1. copper metasilicate (CuSiO₃) (space group Pmma), Nb replacing Si (Nb(Si)), Nb doping level: 25%: optB88-vdW+U (remark: not the ground state) net spin magnetization integrated over the cell 3 Bohr magnetons, largest local spin magnetic moment μ_spin 0.539 Bohr magnetons
2. L12 AgPt₃ (space group Pm-3m): DFT (LDA) N(E) within ~0.4 eV of E_F 0.857 states/eV per atom
3. Ga₂Au₄Y₃(001) surface (space group C2/m), 7.7 Å thick film: optB88-vdW N(E) within ~0.2 eV of E_F 0.754 states/eV per atom
4. Mg14InBi (space group P4/mmm), neutral In-on-Mg antisite (site 3 of 5), 32-atom cell: hybrid DFT (HSE06) N(E) within ~0.4 eV of E_F 0.366 states/eV per atom